First-principles data

- CuBr2 in C2/m: DFT-r2SCAN magnetic moment 0.00 μ_B/atom